Calculated properties

With PBEsol ΔSCF on r²SCAN+rVV10 geometries, we obtain for a surface Al atom (bonded to 3 O, and to C of the adsorbate; 0.3 Å above the adsorbate-free surface's top heavy atom) beside reacted CF2 (split into CF (on Al and O) and F (on Al)) on pristine (0001) facet of α-phase Al$_{2}$O$_{3}$ (areal coverage of 0.73 per square nanometer) (remark: its lab check passed, but had no case like this; other products may be lower) an Al 2p3/2 CLS relative to the substrate component of 0.29 eV.
With PBEsol ΔSCF on r²SCAN+rVV10 geometries, we obtain for a surface Al atom (bonded to 6 Ru and 3 Al, and to Cl of the adsorbate; level with the adsorbate-free surface's top heavy atom) beside reacted HCl (split into Cl (on Al and Ru) and H (on Ru)) on RuAl(110) (clean surface) (areal coverage of 1.00 per square nanometer) (remark: its lab check passed, but had no case like this; other products may be lower) an Al 2p3/2 CLS relative to the substrate component of 0.66 eV.
Calculations on a surface Al atom (bonded to 6 Ni and 3 Al, and to Cl of the adsorbate; 0.1 Å above the adsorbate-free surface's top heavy atom; one of 4 alike) beside intact adsorbed ZrCl4 on NiAl(110) (clean surface) (areal coverage of 1.08 per square nanometer) with RPBE ΔSCF on r²SCAN+rVV10 geometries (remark: its lab check passed, but had no case like this) yield an Al 2p3/2 CLS relative to the substrate component of 0.35 eV.